Simulation summary

At the DFT-HSE06 level, the F–Fe complex (F_{i}–Fe_{Ga}) in wurtzite gallium nitride in No. 186 (charge -1, spin 5/2, about Cs symmetry, nucleus: Ga with 4 N at 1.91 to 1.95 Å, 3.2 Å from the atom with the most spin, mean of 2 alike) (remark: the isotropic part lacks core polarization) shows an A_iso(⁶⁹Ga) of 3.81 MHz and a ⁶⁹Ga anisotropic hyperfine parameter b (A∥ = a + 2b) of 0.77 MHz. According to r²SCAN on HSE06 geometries, Re on Ga's site in β-Ga2O3 in C2/m (charge +3, spin 1/2, on the Ga site with 6 O at a mean 2.00 Å, about Cs symmetry, nucleus: Ga with 4 O at 1.81 to 1.94 Å, 3.53 Å from the atom with the most spin, mean of 2 alike) (remark: the isotropic part lacks core polarization; in a test radical the isotropic part was over 25% off the all-electron value) has an A_iso(⁶⁹Ga) of 12.1 MHz and a ⁶⁹Ga anisotropic hyperfine parameter b (A∥ = a + 2b) of 1.03 MHz. At the r²SCAN on HSE06 geometries level, the Ga–B complex (GaAs–BGa) in ZB gallium arsenide (charge -1, spin 1/2, about Cs symmetry, nucleus: Ga with 4 As at 2.46 to 2.47 Å, 6.21 Å from the atom with the most spin, mean of 2 alike) (remark: the isotropic part lacks core polarization; in a test radical the isotropic part was over 25% off the all-electron value) shows an A_iso(⁶⁹Ga) of 52.4 MHz and a ⁶⁹Ga anisotropic hyperfine parameter b (A∥ = a + 2b) of 7.57 MHz.